First-principles data

Within r²SCAN+rVV10, the band of the rock of CH2 bonded to C and Si (the higher in wavenumber of 2 such; one mode per cell) at the reacting site after the step O-H* + Si(nPr)(OMe)3 → O-Si(nPr)(OMe)2* + MeOH on amorphous SiO2 with 4.1 OH per nm² (1.5 nm² cell) (remark: not checked against measurements; one small patch, and a learned potential made the glass; the product may have lower forms) is found to have a per-cell infrared absorption intensity for light polarized normal to the surface of 0.1 km/mol.
electron-attachment-induced CO loss from gas-phase Co(CO)(NO)(PH3) giving Co(NO)(PH3)⁻ was studied in B2GP-PLYP-D3(BJ)//ωB97X-D3(BJ) (remark: not checked against measurements; an electronic state is unsure), where its E<sub>th</sub> (thermochemical, 0 K) equals 1.42 eV.
Within B3LYP-D4/C-PCM, the first TS of Si-N bond scission by the OH⁻ ion in aqueous solution (Si(NH<sub>2</sub>)<sub>2</sub>(OH)-NHSiH<sub>3</sub> cluster model of silicon nitride) (no further explicit waters, etchant at 1 mol/L, associative path; at this point: Si-O forms and H transfer) is found to have a r(Si–N_leaving) of 1.762 Å, an imaginary frequency (absolute value) of 199 cm-1, a length of the forming Si–O bond of 2.422 Å and an angle between the forming bond and the leaving-group bond of 172 degrees.
An O atom (bonded to 1 In and 2 Ga; 3.42 Å from the defect) (the lower in coupling of 2 such) at interstitial H (charge +1; as a hydroxyl; nearest metals In at 2.6 Å, In at 2.7 Å, In at 2.7 Å, In at 3.0 Å and Ga at 3.0 Å) in amorphous In-Ga-O with In:Ga = 1:1 was studied in LAK on r²SCAN geometries (remark: such values missed their lab check; a learned potential made the glass; includes a lasting rearrangement of the glass), where its oxygen-17 quadrupolar coupling C_Q equals 4.11 MHz.
Within PBEsol ΔSCF on r²SCAN+rVV10 geometries, a C atom (in C3H9Si; bonded to 3 H and Si; one of 2 alike) of the adsorbed product of the step SiMe3(NMe2) → SiMe3* + NMe2* on pristine AlN(10-10) (at a coverage of 1.08/nm²) (remark: not checked against measurements; the product may have lower forms) is found to have a XPS chemical shift of C 1s with respect to C bonded to 3 H and one Si in gaseous (dimethylamino)trimethylsilane of -1.04 eV.
the second intermediate in the aqueous cleavage of the Si-N bond of Si(NH2)2-NH in the ring Si(NH2)2NH(SiH2NH)2 (a cluster model of silicon nitride) by HF with H3O⁺ (3 further explicit waters, etchant at 1 mol/L, its parts already together, associative path; at this point: adduct) was studied in B3LYP-D4/C-PCM, where its r(Si–N_leaving) equals 1.783 Å.
Within r²SCAN + T-matrix and Boltzmann transport, Be at the Al position in zinc blende AlP (F-43m, No. 216) (defects of charge -1, ignoring scattering from mobile carriers) (remark: this method missed its lab check on dopants that give free carriers; the defect's scattering is probably a little low) is found to have a κ<sub>L</sub> at 300 K with 1 × 10¹⁷ defects/cm³ of 106 W/m·K, a κ<sub>L</sub> at 300 K with 1 × 10¹⁸ defects/cm³ of 105 W/m·K, a κ<sub>L</sub> at 300 K with 1 × 10¹⁹ defects/cm³ of 102 W/m·K, a lattice thermal conductivity at 300 K for a defect concentration of 1 × 10²⁰ cm⁻³ of 82.6 W/m·K and a phonon thermal conductivity at 300 K and a defect density of 1 × 10²¹ cm⁻³ of 45.0 W/m·K.
Within r²SCAN+rVV10//rev-vdW-DF2, the reaction Ni(dmap)2(g) + 2 SiH4(g) → NiSi2(s) + CH3N(CH3)CH2C(CH3)O(g) + CH3CHCH2(g) + CH3NCH2(g) + 4 H2(g) + H2O(g) (dmap: 1-dimethylamino-2-propoxide) (remark: this method missed its lab check, putting depositions too far uphill) is found to have an electronic contribution to the reaction energy of 0.51 eV, a Gibbs reaction energy at 200 °C, all gases at 1 bar each of -3.68 eV, a Gibbs reaction energy at 300 °C, all gases at 1 bar each of -4.47 eV and a Gibbs reaction energy at 400 °C, all gases at 1 bar each of -5.26 eV.